Within r²SCAN, Zr4Ga2Al9Si (Pmmm) is found to have an absorptive part of the interband relative permittivity at 3 eV of 20 and an absorptive part of the interband relative permittivity at 5 eV of 13. Within r²SCAN, Cu2Al3 (P-3m1) is found to have an absorptive part of the interband relative permittivity at 3 eV of 29 and an absorptive part of the interband relative permittivity at 5 eV of 4.7. YPd4In2Ga (No. 166) was studied in r²SCAN, where its absorptive part of the interband relative permittivity at 0.5 eV equals 79, its absorptive part of the interband relative permittivity at 0.75 eV equals 45, its absorptive part of the interband relative permittivity at 1 eV equals 31, its absorptive part of the interband relative permittivity at 1.25 eV equals 21, its absorptive part of the interband relative permittivity at 1.5 eV equals 13 and its absorptive part of the interband relative permittivity at 2 eV equals 8.5. SrCaCuGe3 (Fmmm) was studied in r²SCAN, where its absorptive part of the interband relative permittivity at 0.5 eV equals 16, its absorptive part of the interband relative permittivity at 0.75 eV equals 17, its absorptive part of the interband relative permittivity at 1 eV equals 14, its absorptive part of the interband relative permittivity at 1.25 eV equals 10, its absorptive part of the interband relative permittivity at 1.5 eV equals 11 and its absorptive part of the interband relative permittivity at 2 eV equals 18. Within r²SCAN, Mg4Pt5Sb4 (No. 160) is found to have an absorptive part of the interband relative permittivity at 0.5 eV of 85, an absorptive part of the interband relative permittivity at 0.75 eV of 39, an absorptive part of the interband relative permittivity at 1 eV of 32, an absorptive part of the interband relative permittivity at 1.25 eV of 20, an absorptive part of the interband relative permittivity at 1.5 eV of 13 and an absorptive part of the interband relative permittivity at 2 eV of 10. Within r²SCAN, HfTi2AlC (No. 123) is found to have an absorptive part of the interband relative permittivity at 3 eV of 18 and an absorptive part of the interband relative permittivity at 5 eV of 6.9. Within r²SCAN, Ca5Cu2Ga (No. 140) is found to have an absorptive part of the interband relative permittivity at 3 eV of 3.5 and an absorptive part of the interband relative permittivity at 5 eV of 3.5. La3Ag2Zn2Si4 (No. 71) was studied in r²SCAN, where its absorptive part of the interband relative permittivity at 3 eV equals 15 and its absorptive part of the interband relative permittivity at 5 eV equals 8.1. Within r²SCAN, HfNb6Mo2 (No. 12) is found to have an absorptive part of the interband relative permittivity at 0.5 eV of 111, an absorptive part of the interband relative permittivity at 0.75 eV of 66, an absorptive part of the interband relative permittivity at 1 eV of 41, an absorptive part of the interband relative permittivity at 1.25 eV of 31, an absorptive part of the interband relative permittivity at 1.5 eV of 27 and an absorptive part of the interband relative permittivity at 2 eV of 23. Fe3Co4Ge (P4/mmm) was studied in r²SCAN, where its absorptive part of the interband relative permittivity at 3 eV equals 18 and its absorptive part of the interband relative permittivity at 5 eV equals 6.0. Within r²SCAN, NdRuSi3 (No. 107) is found to have an absorptive part of the interband relative permittivity at 0.5 eV of 12, an absorptive part of the interband relative permittivity at 0.75 eV of 18, an absorptive part of the interband relative permittivity at 1 eV of 38, an absorptive part of the interband relative permittivity at 1.25 eV of 28, an absorptive part of the interband relative permittivity at 1.5 eV of 33 and an absorptive part of the interband relative permittivity at 2 eV of 24. ZrAuGaAl (No. 47) was studied in r²SCAN, where its absorptive part of the interband relative permittivity at 0.5 eV equals 26, its absorptive part of the interband relative permittivity at 0.75 eV equals 25, its absorptive part of the interband relative permittivity at 1 eV equals 23, its absorptive part of the interband relative permittivity at 1.25 eV equals 21, its absorptive part of the interband relative permittivity at 1.5 eV equals 19 and its absorptive part of the interband relative permittivity at 2 eV equals 20.